Calculated properties

MgSn3O4 in Cm / DFT (LDA) / hole effective mass (harmonic mean over directions): 2.160 m_0
V2NbN3 in P-6m2, on the lattice of Ta2NbN3 / DFT (LDA) (remark: doubtful) / electronic density of states near the Fermi level (within about 0.2 eV): 0.181 states/eV per atom